| formula | space group | theory | result |
|---|---|---|---|
| orthorhombic BaYPd10 | Pmmm, #47 | r2SCAN | CIE 1976 lightness 81; CIELAB a* 0.00; CIE b* 5; colour coordinate C* (CIELAB) 5 |
| monoclinic NaSrMnBr5 | C2/c, #15 | HSE06 | largest absolute integrated magnetization in any Mn atomic sphere 4.43 μB |
| trigonal YBiTeO6 | P-31c, #163 | r2SCAN | ab-plane effective electron mass 0.63 m_e; electron m* (∥ c) 0.75 m_e |
| MgPd2Au6 | P42/mnm | r2SCAN | Pd 4d projected DOS at the Fermi level (states/eV per Pd atom) 0.24; Au 5d projected DOS at the Fermi level (states/eV per Au atom) 0.075 |
| tetragonal Ti2WGa2 | P4/mbm, #127 | r2SCAN | ωp 3.99 eV; rms electron group velocity at EF 4.09 ×10⁵ m/s; bulk resistivity × electron mean free path 13.1 ×10⁻¹⁶ Ω m²; minimum plasma frequency 3.54 eV; largest principal value of ωp 4.77 eV; product of resistivity and electron mean free path along the most favourable axis 9.59 ×10⁻¹⁶ Ω m² |
| rhombohedral Sr2Au6ZnSi | R-3m, #166 | r2SCAN | number of electrons in occupied 5d states per Au atom 9.8; occupied Au 5d band center relative to the Fermi level -4.86 eV; number of electrons in occupied 3d states per Zn atom 10; occupied Zn 3d band center relative to the Fermi level -7.65 eV; number of electrons in occupied 3p states per Si atom 3.4; occupied Si 3p band center relative to the Fermi level -4.35 eV |
| cubic MnFe3S4 | P-43m, #215 | r2SCAN | DOS effective mass md* of the conduction band 3.1 m_e; effective density of states in the conduction band at 300 K 1.3e+20 cm^-3; spacing of the two lowest conduction bands in the spin channel of the CBM 0.27 eV; mh* 27 m_e; effective hole mass for density of states calculations 18 m_e; effective density of states for holes at T = 300 K 1.9e+21 cm^-3 |
| LiNiF4 | P21/c | r2SCAN+U | electron effective mass m* 6.30 m_e |
| orthorhombic LaYIn4 | Imm2, #44 | r2SCAN | resistivity–mean free path product along the worst axis 27.6 ×10⁻¹⁶ Ω m²; spin polarisation of the current 11 % |
| monoclinic C14H11Cl2NO | Cc, #9 | r2SCAN+rVV10 | dNN(H–N) 1.02 Å; dNN(C–H) 1.08 Å; dNN(C–O) 1.23 Å; shortest C–C bond length 1.38 Å; dNN(C–Cl) 1.73 Å |
| monoclinic Sc6AsTe3Se2 | C2/m, #12 | r2SCAN | number of electrons in occupied 3d states per Sc atom 1.9; occupied Sc 3d band center relative to the Fermi level -2.88 eV; number of electrons in occupied 4s states per As atom 1.5; occupied As 4s band center relative to the Fermi level -11.87 eV; number of electrons in occupied 4p states per As atom 4.1; occupied As 4p band center relative to the Fermi level -3.76 eV |
| CoMn2(PO4)3 | P-1 | HSE06 | computed band-gap energy 2.1 eV |
| monoclinic Ta6Nb5 | C2/m, #12 | r2SCAN | computed band-gap energy 0.0 eV |
| tetragonal Rb2NaZrOF5 | I4mm, #107 | r2SCAN | DOS effective mass md* of the conduction band 8.6 m_e; effective density of states in the conduction band at 300 K 6.3e+20 cm^-3; energy separation to the next conduction band 0.34 eV; mh* 6.1 m_e; effective hole mass for density of states calculations 11 m_e; effective density of states for holes at T = 300 K 9.2e+20 cm^-3 |
| tetragonal SrAg8In4 | I4/mmm, #139 | r2SCAN | dNN(Ag–In) 2.84 Å; shortest Ag–Ag bond length 2.85 Å; dNN(Sr–Ag) 3.43 Å |
| C12H24N2O6S2V | P1 | r2SCAN+rVV10 | band gap pressure coefficient -48.1 meV/GPa; computed derivative of the band gap with respect to ln V 0.63 eV; computed dE_g^dir/d ln V 0.59 eV; B 13.1 GPa |
| monoclinic Y2PdAg6 | C2/m, #12 | r2SCAN | number of electrons in occupied 4d states per Y atom 2.2; occupied Y 4d band center relative to the Fermi level -2.57 eV; number of electrons in occupied 4d states per Pd atom 9.4; occupied Pd 4d band center relative to the Fermi level -3.41 eV; number of electrons in occupied 4d states per Ag atom 9.8; occupied Ag 4d band center relative to the Fermi level -5.06 eV |
| hexagonal Hf3Zr3CuSb2 | P-62m, #189 | r2SCAN | electric field gradient (EFG) Vzz at antimony nuclei 1.10 ×10²¹ V/m²; asymmetry parameter of the electric field gradient at Sb 0.00; absolute value of eQV_zz/h at the antimony nucleus 14.5 MHz; maximum antimony nuclear quadrupole resonance (NQR) frequency 4.34 MHz |
| cubic K2MnVF6 | Fm-3m, #225 | r2SCAN+U | Pugh ratio (K/G) 2.19; longitudinal wave velocity 5.88 km s⁻¹; shear sound velocity 3.13 km s⁻¹; average acoustic velocity 3.50 km s⁻¹; Debye temperature TD 428 K; minimum lattice thermal conductivity 1.1 W m-1 K-1 |
| vulcanite CuTe | - | r2SCAN+rVV10 | real part of the dielectric constant at a wavelength of 633 nm -1.3; imaginary permittivity ε″ at 633 nm 2.5 |
| tetragonal SrNi2AsP | I4mm, #107 | r2SCAN | unscreened free-carrier plasma energy ħω_p 4.66 eV; lowest unscreened intraband plasma energy over electric-field directions 3.02 eV; lowest plasmon excitation energy 15.99 eV; plasmonic quality factor −ε1/ε2 at 633 nm 0.25; solar absorptance of an opaque sample 42 %; visible light transmission (VLT) through a 10 nm film 51 % |
| Sr2Rh4InGa3 | P-4m2 | r2SCAN | absolute value of eQV_zz/h at the indium nucleus 40.9 MHz; maximum indium nuclear quadrupole resonance (NQR) frequency 6.82 MHz |
| L12 YPt3 | Pm-3m | r2SCAN | CIE 1976 lightness 81; CIELAB a* -4; CIE b* -8; colour coordinate C* (CIELAB) 9 |
| monoclinic Sc4Cu2In5 | P2/m, #10 | r2SCAN | imaginary part of the dielectric constant due to interband transitions at 3 eV 14; imaginary part of the dielectric constant due to interband transitions at 5 eV 7.9 |